DFT results

Task: estimate the LAK on r2SCAN geometries result for Zn₂SnO₄ (P₄₁₂₂) with 6.25% Ti substitution for Zn (1.5×10²¹ cm⁻³) (periodic supercell, dopant charge state q = 0, site next to 6 O, undoped r2SCAN cell parameters, site point group 2, SOC not included) (remark: not checked against measurements).
Answer: mean energy of the lowest majority-spin Ti d level in the conduction band (above the valence band edge) 2.90 eV, bottom of the lowest majority-spin Ti d level in the conduction band (above the valence band edge) 2.87 eV, top of the lowest majority-spin Ti d level in the conduction band (above the valence band edge) 2.94 eV, filling of the lowest majority-spin Ti d level in the conduction band 100 % and share on Ti of the lowest majority-spin Ti d level in the conduction band 85 %